Simulation summary

- GeSi2O6 (space group C222), uniaxial strain ε = -2.25% along [001]: PET-OMAD-S (machine-learned potential) volume 14.6 Å³/atom
- CoPtNi2Si4 (space group Pm), +2% uniaxial strain along [001]: GFN1-xTB (tight binding) (remark: doubtful: it relaxed to a cell whose proportions differ from the given one's by over 8%) energy relative to the unstrained cell 1.679 meV/atom, uniaxial stress, positive in tension 1.823 GPa